* 4H-SiC (P6₃mc, hexagonal), B interstitial (Bᵢ), spin state with total moment 0 μB for defect charge +3 and 1 μB for defect charge +2, metastable form of the defect at charge +2: r²SCAN (remark: one vibration describes it poorly; from an extrapolated curve; such barriers missed their lab check, and real ones can be far lower) classical thermal barrier for electron capture from the 1D configuration-coordinate model, starting charge state +3 0.03 eV, Marcus-theory energy barrier to electron capture, initial charge +3 0.06 eV, Marcus barrier for hole capture in charge state +2 0.01 eV
* amorphous WO₃ slab model of tungsten native oxide with 4.1 OH/nm² relative to an amorphous SiO₂ slab with 4.1 OH/nm², initial uptake of bis(2,4-dimethylpentadienyl)ruthenium with no inhibitor, p_precursor = 10 Pa: transition-state theory on r2SCAN+rVV10 (no better than guessing on published processes) (remark: this method missed its lab check on sticking probabilities; first steps on ideal surfaces, not a film's selectivity; one patch of a glass that a learned potential made; the slab has a lower form; this approach missed its lab check on selectivity; uptake on SiO2 is rough) log10 of the uptake rate ratio, surface-oxidized W versus SiO₂, 150 °C 9.6, log10 of the uptake rate ratio, surface-oxidized W versus SiO₂, 250 °C 7.8, log10 of the uptake rate ratio, surface-oxidized W versus SiO₂, 350 °C 7.3
* monoclinic ordered Sc₀.₁₂₅Al₀.₈₇₅N (Cm, monoclinic), Ga substituting for Sc (GaSc), ordered alloy: r²SCAN (remark: this charge state isn't settled) nearest-neighbor Ga-N distance (charge state +1) 1.93 Å, distance of the Ga atom from the lattice site, charge +1 0.06 Å
* a-Al₂O₃ with an OH site density of 7.2 sites/nm², reaction O-H* + MoCl5 → O-MoCl4* + HCl at a full inhibitor layer of 1,3-diisopropylimidazol-2-ylidene (bound by IiPr → IiPr*; 0.9 per nm²), 1.11 nm² periodic slab model: rev-vdW-DF2//r2SCAN+rVV10 (remark: not checked against measurements; one patch of a glass that a learned potential made; the slab has a lower form) transition-state level, with the zero of energy at the separated reactants -1.35 eV, barrier height measured from the adsorbed state 0.53 eV, ΔE‡ shift of the TS level by the inhibitor (inhibited − uninhibited, best site on each) -0.33 eV, reaction energy before product desorption, relative to the separated reactants -2.20 eV, reaction energy between isolated reactants and isolated products -1.82 eV
* wurtzite Al0.67Sc0.33N with Lu on 2.08% of the cation sites, stress-free, one quasi-random Al31Sc16LuN48 cell: LDA static dielectric constant perpendicular to c at fixed strain 9.88, static k value along c at fixed strain 13.91
* ferroelectric Pca2_1 Hf₀.₅Zr₀.₅O₂(001) film sandwiched between Rh(110) electrodes under short-circuit conditions, 8 cation planes thick, ordered alloy, fcc Rh strained to fit the film, abrupt single-domain model, polarization counted from cubic fluorite, polarized from bottom to top, with one O vacancy in the outermost layer at the top interface, one per 79 Å², neutral cell: RPBE on r2SCAN+rVV10 geometries (remark: not checked against measurements) vacancy formation energy E_f (O₂ reference at 0 K, no correction) 3.29 eV
* CaHfO₃ in its perovskite form, Pnma (No. 62), unstressed, pseudo-cubic axes ordered a ≤ b ≤ c: PBEsol on r2SCAN+rVV10 geometries (remark: this method missed its lab check) electronic dielectric constant along a 4.39, ion-clamped dielectric constant along b 4.46, ε_∞ along c 4.46
* a free-standing (110) film of 6 cation layers cut from tetragonal (P42/nmc) HfO2, indexed on a 3.6 × 3.6 × 5.2 Å cell, with 2 HCl taken up on each face per 26 Å² cell: r2SCAN+rVV10 (remark: not checked against measurements; it may have no barrier to the lower form; only metastable) in-plane surface stress τ in the direction of the 5.04 Å cell vector (positive in tension) -2.65 N/m, transverse surface stress (90° to the 5.04 Å cell axis, tensile > 0) 0.02 N/m, unsigned shear surface stress along the cell's 5.04 Å side 0.02 N/m